Compound	Symmetry	System	Functional	Remark	Result
bare NiSi (010) substrate (Pnma axes, b < a, c)	-	N atom (bonded to H and 2 C, and to Si of the surface) of intact adsorbed HNEtMe, adsorbed at an areal density of 0.89/nm²	r2SCAN+rVV10	the thin slab distorts; the surface is metastable, as it has a lower form	r(N-H) 1.03 Å; smallest bonded N–C distance 1.48 Å; longest N–C bond length 1.50 Å; N–Si(surf) bond length 1.95 Å; vertical distance above the highest heavy atom of the adsorbate-free surface 1.8 Å
(111)-oriented TiN with O on every N site of the next growth layer and H attached to one of every three such O atoms	-	N atom (in C6H16N, which has no bond to the surface; bonded to H and 3 C; donating an H bond to O) of reacted NEt3 (turned into C6H16N (with H from the slab, with no bond to the surface)), adsorbed at an areal density of 1.08/nm²	r2SCAN+rVV10	an idealized termination; other products may be lower	r(N-H) 1.10 Å; r(N-C) 1.50 Å; donated H-bond length (H···O) 1.47 Å; vertical distance above the highest heavy atom of the adsorbate-free surface 2.5 Å
non-crystalline Al2O3 carrying 7.2 OH per nm² of surface	-	N atom (bonded to H, and to O and 2 Al of the surface) of intact adsorbed NH, adsorbed at an areal density of 0.90/nm²	r2SCAN+rVV10	one small patch, and a learned potential made the glass; the surface is metastable, as it has a lower form; at best metastable, as a reacted form is lower; a bond of the surface opens	r(N-H) 1.01 Å; N–O(surf) bond length 1.50 Å; shortest adsorbate–surface N–Al distance 1.89 Å; longest N–Al bond length to the surface 2.07 Å; vertical distance above the highest heavy atom of the adsorbate-free surface -1.0 Å
β-Si3N4(0001) with 6.0 OH and 6.0 NH per nm²	-	N atom (in C8H25HfN4; bonded to H, 2 C and Hf; donating an H bond to O) of reacted Hf(NMe2)4 (turned into C8H25HfN4 (with H from the slab, on O)), coverage 0.67 per nm²	r2SCAN+rVV10	the surface is metastable, as it has a lower form; other products may be lower	r(N-H) 1.02 Å; r(N-C) 1.48 Å; r(N-Hf) 2.32 Å; donated H-bond length (H···O) 2.17 Å; vertical distance above the highest heavy atom of the adsorbate-free surface 2.1 Å
clean RuAl(110) surface	-	N atom (bonded to H and 2 C, and to Ru of the surface) of intact adsorbed HNEtMe, adsorbed at an areal density of 1.00/nm²	r2SCAN+rVV10	-	r(N-H) 1.02 Å; r(N-C) 1.48 Å; N–Ru(surf) bond length 2.28 Å; vertical distance above the highest heavy atom of the adsorbate-free surface 2.4 Å
gaseous (3-aminopropyl)triethoxysilane (APTES)	-	N atom (bonded to 2 H and C), gas phase, single molecule	r2SCAN+rVV10	-	r(N-H) 1.01 Å; r(N-C) 1.47 Å
Si(100)-(2×1), with one OH and one H on each dimer, and every OH on the same side of the row	-	N atom (in C6H19N3Sn; bonded to H, 2 C and Sn; donating an H bond to O) of reacted Sn(NMe2)4 (split into C6H19N3Sn (with H from the slab, on Si) and C2H6N (on Si)), coverage 0.85 per nm²	r2SCAN+rVV10	other products may be lower	r(N-H) 1.08 Å; r(N-C) 1.47 Å; r(N-Sn) 2.22 Å; donated H-bond length (H···O) 1.51 Å; vertical distance above the highest heavy atom of the adsorbate-free surface 1.7 Å
(-111)-oriented monoclinic HfO2 after surface hydroxylation (2.3 × 10¹⁴ terminal and 2.3 × 10¹⁴ bridging OH groups/cm²)	-	N atom (bonded to H, C and N; donating an H bond to O) of intact adsorbed 1,2,4-triazole, adsorbed at an areal density of 0.76/nm²	r2SCAN+rVV10	-	r(N-H) 1.03 Å; r(N-C) 1.33 Å; N–N bond length 1.35 Å; donated H-bond length (H···O) 1.83 Å; vertical distance above the highest heavy atom of the adsorbate-free surface 1.0 Å
non-crystalline SiO2 carrying 4.1 OH per nm² of surface	-	N atom (in a molecule with no bond to the surface; bonded to H, C and N; donating an H bond to O) of intact adsorbed 1,2,4-triazole, adsorbed at an areal density of 0.69/nm²	r2SCAN+rVV10	one small patch, and a learned potential made the glass; the surface is metastable, as it has a lower form	r(N-H) 1.02 Å; r(N-C) 1.33 Å; N–N bond length 1.35 Å; donated H-bond length (H···O) 1.92 Å; vertical distance above the highest heavy atom of the adsorbate-free surface -0.3 Å
gaseous methylhydrazine (MeNHNH2)	-	N atom (bonded to H, N and C), gas phase, single molecule	r2SCAN+rVV10	-	r(N-H) 1.01 Å; N–N bond length 1.43 Å; r(N-C) 1.45 Å
AlN(10-10), with one NH2 on each top Al and one H on each top N	-	surface N atom (bonded to H and Al, and to Si of the adsorbate; accepting an H bond from N, donating an H bond to N; 0.1 Å above the adsorbate-free surface's top heavy atom) beside the adsorbed product of the step N-H* + SiMe3(NMe2) → N-SiMe3* + HNMe2, coverage 1.08 per nm²	r2SCAN+rVV10	the product may have lower forms	r(N-H) 1.02 Å; r(N-Al) 1.84 Å; N–Si bond length to the adsorbate 1.73 Å; H···A distance as acceptor A in N–H···A 2.30 Å; donated H-bond length (H···N) 2.33 Å
2H-WSe2	-	(N_Se + H_i) complex, 2H polytype, lattice parameters from experiment, C3v defect in the 0 charge state	HSE06	-	N–H bond length at the defect 1.014 Å
bare Mo(110) slab	-	N atom (bonded to H and 2 Si, and to Mo of the surface) of intact adsorbed SiMe3(NHSiMe3), adsorbed at an areal density of 0.89/nm²	r2SCAN+rVV10	-	r(N-H) 1.03 Å; r(N-Si) 1.79 Å; N–Mo(surf) bond length 2.61 Å; vertical distance above the highest heavy atom of the adsorbate-free surface 2.8 Å
gaseous pyrrole	-	N atom (bonded to H and 2 C), gas phase, single molecule	r2SCAN+rVV10	-	r(N-H) 1.00 Å; r(N-C) 1.37 Å
bare Cu(111) slab	-	N atom (bonded to 2 H and N, and to Cu of the surface; one of 2 alike) of intact adsorbed N2H4, adsorbed at an areal density of 1.14/nm²	r2SCAN+rVV10	-	r(N-H) 1.02 Å; N–N bond length 1.45 Å; N–Cu(surf) bond length 2.15 Å; vertical distance above the highest heavy atom of the adsorbate-free surface 2.1 Å
bare CoSi2(111), ending in a Si-Co-Si trilayer	-	N atom (bonded to 3 H, and to Si of the surface) of intact adsorbed NH3, coverage 0.91 per nm²	r2SCAN+rVV10	-	r(N-H) 1.02 Å; N–Si(surf) bond length 1.95 Å; vertical distance above the highest heavy atom of the adsorbate-free surface 1.8 Å
2H-MoS2	P6_3/mmc	(N_S + H_i) complex, 2H polytype, lattice parameters from experiment, C3v defect in the 0 charge state	HSE06	-	N–H bond length at the defect 1.016 Å
gaseous dimethylamine (HNMe2)	-	N atom (bonded to H and 2 C), gas phase, single molecule	r2SCAN+rVV10	-	r(N-H) 1.01 Å; r(N-C) 1.45 Å
bare GaN(10-10)	-	surface N atom (bonded to H and 3 Ga; level with the adsorbate-free surface's top heavy atom) beside reacted MeOH (split into CH3O (on Ga) and H (on N)), coverage 1.01 per nm²	r2SCAN+rVV10	other products may be lower	r(N-H) 1.02 Å; smallest bonded N–Ga distance 1.93 Å; longest N–Ga bond length 1.96 Å
sinoite (Si2N2O)	-	(N_O + H_i) complex, charge state 0, Cs symmetry	RPBE at r2SCAN's lattice	-	N–H bond length at the defect 1.018 Å
Ir(111), with a quarter layer of O in fcc hollows (2×2)	-	N atom (in C10H28N5Ta; bonded to H, 2 C and Ta) of reacted Ta(NMe2)5 (split into C10H28N5Ta (on Ir and O) and 2 × H (on Ir)), coverage 0.98 per nm²	r2SCAN+rVV10	other products may be lower	r(N-H) 1.03 Å; r(N-C) 1.48 Å; r(N-Ta) 2.44 Å; vertical distance above the highest heavy atom of the adsorbate-free surface 2.2 Å
bare Rh(111) slab	-	N atom (bonded to H and 2 C, and to Rh of the surface) of intact adsorbed HNMe2, adsorbed at an areal density of 1.01/nm²	r2SCAN+rVV10	-	r(N-H) 1.02 Å; r(N-C) 1.47 Å; N–Rh(surf) bond length 2.15 Å; vertical distance above the highest heavy atom of the adsorbate-free surface 2.3 Å
gaseous N,N'-dimethyl-2,4-pentanediimine (enamine) (Hnacnac)	-	N atom (bonded to H and 2 C; donating an H bond to N), gas phase, single molecule	r2SCAN+rVV10	-	r(N-H) 1.04 Å; smallest bonded N–C distance 1.34 Å; longest N–C bond length 1.44 Å; donated H-bond length (H···N) 1.76 Å
hydroxylated bixbyite Y2O3(111), with 3.1 bridging OH per nm²	-	N atom (in C6H6N; bonded to H and C, and to Y of the surface) of the adsorbed product of the step OH* + aniline → NHPh* + H2O, coverage 0.52 per nm²	r2SCAN+rVV10	the product may have lower forms	r(N-H) 1.02 Å; r(N-C) 1.35 Å; N–Y(surf) bond length 2.46 Å; vertical distance above the highest heavy atom of the adsorbate-free surface 0.7 Å